CuBaF<sub>4</sub> (Cmc2<sub>1</sub>), temp. 300 K / DFT-r2SCAN / lattice thermal conductivity within one 100 nm grain (a): 1.1 W/(m K) / lattice thermal conductivity within one 100 nm grain (b): 0.86 W/(m K) / lattice thermal conductivity within one 100 nm grain (c): 1.4 W/(m K)
Al<sub>3</sub>Ca<sub>3</sub>SbSi<sub>2</sub>O<sub>14</sub> (P321), temp. 300 K / DFT-r2SCAN / lattice thermal conductivity within one 100 nm grain (a): 1.6 W/(m K) / lattice thermal conductivity within one 100 nm grain (b): 1.6 W/(m K) / lattice thermal conductivity within one 100 nm grain (c): 2.2 W/(m K)
CdBaO<sub>2</sub> (Pnma), temp. 300 K / DFT-r2SCAN / lattice thermal conductivity within one 100 nm grain (a): 2.6 W/(m K) / lattice thermal conductivity within one 100 nm grain (b): 3.0 W/(m K) / lattice thermal conductivity within one 100 nm grain (c): 2.5 W/(m K)
Mn<sub>4</sub>CoO<sub>8</sub> (C2/m), temp. 600 K / r²SCAN+U / lattice thermal conductivity within one 100 nm grain (a): 5.2 W/(m K) / lattice thermal conductivity within one 100 nm grain (b): 6.7 W/(m K) / lattice thermal conductivity within one 100 nm grain (c): 2.4 W/(m K)